First-principles data

* CaInSnBi (Pmmm): r2SCAN+rVV10 worst-axis ρ0λ 14.4 ×10⁻¹⁶ Ω m²
* tetragonal Ge₂LaRhSi (I4mm): DFT (r2SCAN) worst-axis ρ0λ 18.8 ×10⁻¹⁶ Ω m²
* orthorhombic Al₃La₃Ni₂ (Cmcm): DFT (r2SCAN) worst-axis ρ0λ 27.5 ×10⁻¹⁶ Ω m²
* orthorhombic AlAuCu₁₄ (Amm2): DFT (r2SCAN) worst-axis ρ0λ 9.93 ×10⁻¹⁶ Ω m²
* Fe5AlSi4 (P4/mmm): DFT (r2SCAN) worst-axis ρ0λ 29.7 ×10⁻¹⁶ Ω m²
* CaPd5As2 (Immm): DFT (r2SCAN) worst-axis ρ0λ 19.2 ×10⁻¹⁶ Ω m²
* monoclinic C₃Ga₃Ti₄Y₂ (C2/c): DFT (r2SCAN) worst-axis ρ0λ 74.3 ×10⁻¹⁶ Ω m²
* tetragonal Rh₆TaTi (P4/mmm): DFT (r2SCAN) worst-axis ρ0λ 8.91 ×10⁻¹⁶ Ω m²